| Compound | Space group | Case | Method | Remark | Result |
|---|---|---|---|---|---|
| ClKMoO5P | P4/nmm | Se_P defect, 1 in every 4 substituted | DFT-r2SCAN | - | net spin moment of the cell 3 μB |
| Ti3Au2In | P4/mmm | neutral Ti-on-In antisite, 24-atom cell | AM05 | doubtful | net spin moment of the cell 0.012 μB |
| P2S5 | C2/c | Si_P defect, 1 in every 8 substituted | rVV10 | doubtful | net spin moment of the cell 0.365 μB; largest spin moment on one atom 0.121 μB |
| HgMg3Se4 | Pmn21 | Au_Hg defect, 1 in every 4 substituted | r2SCAN+D3(BJ)-ATM | - | net spin moment of the cell 1 μB; largest spin moment on one atom 0.268 μB |
| CsI6Rb2Y | R3 | Te_I defect (site 1 of 2), 1 in every 18 substituted | DFT-r2SCAN | - | net spin moment of the cell 1 μB; largest spin moment on one atom 0.585 μB |
| MgMn2O6Sn | R3 | Cl_O defect (site 1 of 2), 1 in every 24 substituted | DFT-r2SCAN | - | net spin moment of the cell 33 μB; largest spin moment on one atom 4.199 μB |
| chalcopyrite As2SiZn | - | vanadium substituting for Si, 1 in every 8 substituted | DFT-r2SCAN | - | net spin moment of the cell 1 μB; largest spin moment on one atom 1.218 μB |
| CaNi4O8 | R-3m | Fe_Ni defect (site 1 of 2), 1 in every 8 substituted | DFT-HSE06 | - | net spin moment of the cell 2 μB; largest spin moment on one atom 1.701 μB |
| Ca2O4Sn | Pbam | Mn_Ca defect, 1 in every 8 substituted | LDA+U | - | net spin moment of the cell 5 μB; largest spin moment on one atom 4.560 μB |
| BaBr3Rb | Pmmn | Sr_Rb defect, 1 in every 6 substituted | DFT-PBEsol | - | net spin moment of the cell 1 μB; largest spin moment on one atom 0.052 μB |
| BrClLi2 | P-4m2 | S_Br defect, 1 in every 8 substituted | WC | - | net spin moment of the cell 1 μB; largest spin moment on one atom 0.742 μB |
| BaO4W | C2/c | Ni_W defect, 1 in every 4 substituted | PBEsol+U | - | net spin moment of the cell 4 μB; largest spin moment on one atom 1.442 μB |
| SiN2 | Pa-3 | Zn substituting for Si, 1 in 16 | DFT (LDA) | doubtful: the moment doesn't fit the electron count, so bands are partly filled on this k-mesh | net spin moment of the cell 0.989 μB; largest spin moment on one atom 0.102 μB |
| LiO3Ta | Cmcm | Mo_Ta defect, 1 in every 6 substituted | r2SCAN+rVV10 | - | net spin moment of the cell 1 μB; largest spin moment on one atom 0.842 μB |
| Cl3Gd2 | C2/m | neutral V_Gd defect (5-fold site), 30-site supercell | DFT-PBEsol | - | net spin moment of the cell 80 μB; largest spin moment on one atom 7.032 μB |
| HgRb6S4 | P63mc | Al_Hg defect, 1 in every 4 substituted | r2SCAN+D3(BJ)-ATM | doubtful: the moment doesn't fit the electron count, so bands are partly filled on this k-mesh | net spin moment of the cell 0.778 μB; largest spin moment on one atom 0.021 μB |
| Co4Ga3Mn | R-3m | Fe_Co defect (8-fold site), 1 in every 16 substituted | DFT-r2SCAN | doubtful | net spin moment of the cell 23.4 μB; largest spin moment on one atom 3.371 μB |
| Ba2BiTaO6 | R-3 | Nb substituting for Bi, 1 in 4 | AM05 | - | net spin moment of the cell 1.999 μB; largest spin moment on one atom 1.175 μB |
| K2ScBiTe4 | P2/m | Sn substituting for Bi, 1 in 4 | DFT-r2SCAN | doubtful: the moment doesn't fit the electron count, so bands are partly filled on this k-mesh | net spin moment of the cell 0.674 μB; largest spin moment on one atom 0.101 μB |
| La2O6PbTi | R3 | Bi_Pb defect, 1 in every 4 substituted | DFT-r2SCAN | - | net spin moment of the cell 1 μB; largest spin moment on one atom 0.167 μB |
| Al9As2GeIn2Sb10 | P3m1 | middle impurity pair | DFT-PBEsol | doubtful: the moment doesn't fit the electron count, so bands are partly filled on this k-mesh | net spin moment of the cell 1.298 μB; largest spin moment on one atom 0.097 μB |
| As2BaO11Ta2 | R-3m | Ge_As defect, with 25% germanium | SCAN+rVV10 | - | net spin moment of the cell 1 μB |
| Ca4MgS5 | Immm | neutral V_Ca defect (site 2 of 2), 30-site supercell | DFT-PBEsol | doubtful | net spin moment of the cell 0.162 μB; largest spin moment on one atom 0.016 μB |
| Mn3O6W | R-3 | neutral Mn_i defect, 40-site supercell | r2SCAN+rVV10 | not the ground state | net spin moment of the cell 63 μB; largest spin moment on one atom 4.327 μB |